First-principles data

| compound | symmetry | case | theory | remark | result |
|---|---|---|---|---|---|
| Ga₃CuTi₃ | C2/m | neutral v_Ti center (next to 3 Cu, 6 Ga and 4 Ti), 42-atom cell | r²SCAN | - | N(E) within ~0.4 eV of E_F 0.689 states/eV per atom |
| NiVSrAs₂ | I-4m2 | neutral Hᵢ center, 25-atom cell | r2SCAN+rVV10 | - | N(E) within ~0.4 eV of E_F 0.415 states/eV per atom; spin polarization around the Fermi energy 41.75 %; total spin magnetic moment of the cell 6.333 μB; highest spin magnetic moment among all atomic sites 1.563 μB |
| Ge₉Si₅ | Cm | neutral Siᵢ center, 42-atom cell | LDA | - | theoretical width of the largest electronic gap close to E_F 0.375 eV; theoretical energy of the lowest unoccupied state relative to the highest occupied state 0.000 eV |
| RhCs₄O₄ (100) | I4/m | 17.2 Å film | r2SCAN+D3(BJ) | not the ground state | γ_surf 0.5 J/m² |
| CrZrGe (10-10) | P-62m | 5.8 Å film | PBEsol | - | N(E) within ~0.2 eV of E_F 0.928 states/eV per atom; spin polarization around the Fermi energy -15.07 %; highest spin magnetic moment among all atomic sites 2.597 μB |
| Pt₂CrV | P4/mmm | - | PBEsol | doubtful | N(E) within ~0.4 eV of E_F 0.818 states/eV per atom; spin polarization around the Fermi energy -11.06 %; highest spin magnetic moment among all atomic sites 1.912 μB; energy relative to the composition-weighted average of VPt and CrPt in their P4/mmm forms -60.77 meV/atom |
| KClF₂ | R-3m | Se_Cl center, 1 in 8 | r²SCAN | - | total spin magnetic moment of the cell 1 μB; highest spin magnetic moment among all atomic sites 0.358 μB |
| PtSe₄ | - | 2D form | PBEsol | - | E_vac − E_F 4.9 eV |
| TaVSi2As2 | P4mm | neutral As-on-Si antisite, 24-atom cell, from the pure elements | HSE06 | doubtful: it includes the strain energy of another functional's geometry | formation energy 0.8 eV |
| SnZnTi₂ (100) | I4/mmm | 6.0 Å film | HSE06 | doubtful: it includes the strain energy of another functional's geometry | γ_surf 1.5 J/m² |
| V5B6 | Cmmm | Fe substituting for V (site 2 of 3), 1 in 20 | r²SCAN | - | N(E) within ~0.4 eV of E_F 0.362 states/eV per atom; spin polarization around the Fermi energy -0.30 %; total spin magnetic moment of the cell 2.746 μB; highest spin magnetic moment among all atomic sites 2.349 μB |
| ScMg₁₅ | P-6m2 | Li_Mg center (site 3 of 5), 1 in 45 | PBEsol | - | substitution energy E_sub 0.1 eV |
| delafossite YCuO2 | R-3m | (10-10) surface, 7.1 Å film | LDA | doubtful: it includes the strain energy of another functional's geometry | γ_surf 2.1 J/m² |
| InRh₂Np₂ | P4/mbm | - | PBEsol+D3(BJ)-ATM | - | N(E) within ~0.2 eV of E_F 2.644 states/eV per atom; spin polarization around the Fermi energy 70.95 %; highest spin magnetic moment among all atomic sites 3.094 μB |
| In₂MgGeO₆ | R3 | P_O center (site 2 of 2), 1 in 24 | r²SCAN | - | total spin magnetic moment of the cell 1 μB; highest spin magnetic moment among all atomic sites 0.389 μB |
| V₂Sc₂O₇ | C2/m | - | mTASK | - | net magnetization 0.2 Bohr magnetons per atom |
| Na2Tl3Br5 | C2/m | (100) surface, 12.7 Å film | r2SCAN+SOC | - | electron affinity 3.1 eV |
| LiYS2 | I41/amd | - | PET-OMAD-S (machine-learned potential) | - | compression modulus 58 GPa |
| CoNi₂Mn₂ | Cm | - | r²SCAN | - | net magnetization 1.3 Bohr magnetons per atom |
| Ti₅Ge₂Si | Fmmm | neutral Si_Ge center, 32-atom cell | r²SCAN | - | N(E) within ~0.4 eV of E_F 1.015 states/eV per atom |
| Ca2SnO4 | Pbam | P substituting for Sn, 1 in 4 | LDA | doubtful: it includes the strain energy of another functional's geometry | substitution energy E_sub 0.8 eV |
| Hf2SnS3Se3 | P3m1 | Pb substituting for Sn, 1 in 4 | HSE06+D3(BJ) | doubtful: the k-mesh, or the interpolation on it, may be too coarse | theoretical energy of the lowest unoccupied state relative to the highest occupied state 0.060 eV |
| BiSeI | P2₁/m | 2D form, 1 layer | rVV10 | - | CBM effective mass 0.23 m_0 |
| RuFeNb₆ | Pm-3 | - | LDA | - | theoretical energy gap 0.0 eV |